With r²SCAN, we obtain for TiNbPd14 (P4/mmm, #123) an energy of formation of -0.3 eV per atom. With r²SCAN+U, we obtain for Rb4LiPu3O12 (I4/m, #87) an energy of formation of -2.4 eV per atom. With r²SCAN, we obtain for VPt6Sb (P4/mmm, #123) an energy of formation of -0.3 eV per atom. With r²SCAN+rVV10, we obtain for RbTlCdBr4 (P2_1/m, #11) an energy of formation of -1.3 eV per atom. With r²SCAN, we obtain for NaGa(TeO3)2 (Pbca, #61) an energy of formation of -1.5 eV per atom. With r²SCAN+rVV10, we obtain for C10H8Br2Fe (P2_1, #4) an energy of formation of 0.1 eV per atom. Calculations on Gd2GaGe (Amm2, #38) with r²SCAN yield an energy of formation of -0.9 eV per atom. With r²SCAN, we obtain for SrAu3Zn2 (Cmcm, #63) an energy of formation of -0.5 eV per atom. With r²SCAN, we obtain for HfZr2Mn9 (P3m1, #156) an energy of formation of -0.1 eV per atom. Calculations on Sr2MgCl6 (P2_1/c, #14) with r²SCAN+rVV10 yield an energy of formation of -2.7 eV per atom. Calculations on ScRh4Ge6 (I-42m, #121) with r²SCAN yield an energy of formation of -0.5 eV per atom. With r²SCAN, we obtain for TiNb2O7 (titanium niobium oxide) (Cm, #8) an energy of formation of -3.0 eV per atom. With r²SCAN, we obtain for BaGa2O4 (barium gallate) (P6_3, #173) an energy of formation of -2.4 eV per atom. With r²SCAN, we obtain for FrNa2NbO4 (I-42m, #121) an energy of formation of -2.3 eV per atom. With r²SCAN+rVV10, we obtain for CsNpCuPo3 (Cmcm, #63) an energy of formation of -0.8 eV per atom. Calculations on NaAgRuCl6 (P-31c, #163) with r²SCAN yield an energy of formation of -1.0 eV per atom. Calculations on ScHfPd3 (C2/m, #12) with r²SCAN yield an energy of formation of -0.8 eV per atom. With r²SCAN, we obtain for Ni2PtSi4 (R-3m) an energy of formation of -0.5 eV per atom. With r²SCAN+rVV10, we obtain for Cs2PaIBr5 (I4mm, #107) an energy of formation of -1.9 eV per atom. With r²SCAN, we obtain for Pd13Al2 (P-1, #2) an energy of formation of -0.4 eV per atom. With r²SCAN, we obtain for NbPd12Cu3 (P4/mmm, #123) an energy of formation of -0.2 eV per atom. With r²SCAN+rVV10, we obtain for SrLa2GaN (P4/mmm) an energy of formation of -0.9 eV per atom. With r²SCAN+rVV10, we obtain for C4H2O3 (P2_12_12_1, #19) an energy of formation of -0.5 eV per atom. With r²SCAN+U, we obtain for Ca2CuRuO6 (C2, #5) an energy of formation of -1.9 eV per atom. Calculations on Am6Mg7H26 (C2/m, #12) with r²SCAN yield an energy of formation of -0.4 eV per atom. With r²SCAN, we obtain for EuSiTeO6 (P312) an energy of formation of -2.3 eV per atom. With r²SCAN, we obtain for Ca5P8 (C2/m, #12) an energy of formation of -1.1 eV per atom. Calculations on cubic Ti3Sb with r²SCAN yield an energy of formation of -0.4 eV per atom. Calculations on Ni2RhSn4 (R-3m) with r²SCAN yield an energy of formation of -0.2 eV per atom. With r²SCAN, we obtain for CuMg30NbO32 (P4/mmm, #123) an energy of formation of -2.8 eV per atom. With r²SCAN, we obtain for Ti3GaC (Pmmm) an energy of formation of -0.6 eV per atom. Calculations on Mg4RhGa (C2/c, #15) with r²SCAN yield an energy of formation of -0.2 eV per atom.